First-principles data

SiH3(NMe2) adsorbed on α-quartz SiO2(0001) with 9.7 geminal silanols per nm², intact molecule, surface coverage 0.70 nm^-2 / ωB97M-V//r²SCAN+rVV10 (remark: the same calculation in r2SCAN+rVV10 missed its lab check) / adsorption energy (negative if bound): -0.53 eV
fluorinated α-Al2O3(0001) (15.3 bridging F/nm²) with adsorbed TaCl5, intact molecule, surface coverage 0.73 nm^-2 / HSE06-D3//r²SCAN+rVV10 (remark: not checked against measurements) / adsorption energy (negative if bound): -0.58 eV
HBr on fluorinated m-HfO2(-111), surface F density 18.3 × 10¹⁴ cm⁻², intact molecule, surface coverage 0.76 nm^-2 / HSE06-D3//r²SCAN+rVV10 (remark: not checked against measurements; the surface is metastable, as it has a lower form) / adsorption energy (negative if bound): -0.39 eV
SiF4 on clean Si(100)-p(2×2) with buckled dimers, intact molecule, surface coverage 0.85 nm^-2 / ωB97M-V//r²SCAN+rVV10 (remark: the same calculation in r2SCAN+rVV10 missed its lab check; at best metastable, as a reacted form is lower in r2SCAN+rVV10) / adsorption energy (negative if bound): -0.36 eV